Calculated properties

Compound & System & Method & Remark & Surface segregation energy from a substitutional site in bulk W, solute at its most stable site on either fracture surface (negative if bound) [eV] \\
\hline
Si at the Σ3 (111)[1-10] symmetric tilt grain boundary in bcc W & one solute atom per 0.70 nm² & DFT-r2SCAN & not checked against measurements & -2.16 \\